Calculations on a neutral Cu-on-Pt antisite in HfPtPdCu (space group I-4m2) (32-atom cell, from the pure elements) with HSE06 (remark: doubtful: it includes the strain energy of another functional's geometry) yield an E_f of 1.89 eV.

With mBEEF, we obtain for the point defect Vac_P^0 (site 1 of 5) in monoclinic B6P5As (space group Cm) (24-atom supercell, elemental reference states) (remark: doubtful: it includes the strain energy of another functional's geometry) an E_f of 4.68 eV.

With r2SCAN+rVV10, we obtain for V substituting for Pt in CuPtF6 (space group P-1) (1 in 6) (remark: doubtful) an energy of substitution of -7.90 eV.

With r2SCAN, we obtain for the point defect H_i^0 in tetragonal La2ScZn (space group P4mm) (32 atoms/cell) a density of states N(E) averaged over approximately EF ± 0.4 eV of 1.130 states/eV per atom.

Calculations on the point defect Vac_Sr^0 in tetragonal Sr4PtAg (space group P4/mmm) (24 atoms/cell) with r2SCAN yield an average outward relaxation of the first-neighbor shell around the defect of -0.157 angstrom and a max. displacement of host atoms of 0.699 angstrom.

Calculations on the monoclinic Ta3MoAs3P (010) surface (space group Cm) (5.0 Å slab) with HSE06 yield a calculated electronic band gap of 0.00 eV.

With PBEsol, we obtain for the point defect Vac_O^0 (site 3 of 3) in monoclinic Ag2P2O7 (space group C2/m) (33-atom supercell, elemental reference states) an E_f of 2.52 eV.

With r2SCAN, we obtain for the cubic HfNiGe (110) surface (space group F-43m) (6.1 Å slab) a γ_surf of 2.38 J m-2.

With HISS, we obtain for A15 Nb3Ge (space group Pm-3n) (remark: doubtful: the average over energy may be far from the value at the Fermi level itself, and can even change the other way) a density of states N(E) averaged over approximately EF ± 0.4 eV of 0.880 states/eV per atom.

Calculations on the tetragonal Mg2Au3Bi (101) surface (space group P4/mmm) (6.3 Å slab) with optB88-vdW yield a work function of 4.02 eV.

With PBEsol, we obtain for La substituting for Ba in BaSrCa2Cu (space group P2/m) (1 in 6) an energy of substitution of 0.78 eV.

With HSE06, we obtain for the orthorhombic Ag2Cu3Al8 (110) surface (space group Cmmm) (13.7 Å slab) a calculated electronic band gap of 0.00 eV.

Calculations on Co2PtRh12 (space group I4/m) with PBEsol yield a net spin moment of 0.29 Bohr magnetons per atom.

Calculations on the point defect Sc_Cu in stannite copper zinc tin selenide (site fraction 1/10) with GAM (remark: doubtful: it includes the strain energy of another functional's geometry) yield an energy of substitution of -1.15 eV.

Calculations on triclinic K2Cu4Nb2TeSe7 (space group P1) (close dopant pair) with r2SCAN+D3(BJ)+SOC (remark: doubtful: it includes the strain energy of another functional's geometry) yield a pair binding energy (negative = bound) of -0.019 eV.

With PBEsol, we obtain for tetragonal Pt8Ag (space group I4/mmm) a density of states N(E) averaged over approximately EF ± 0.4 eV of 1.037 states/eV per atom.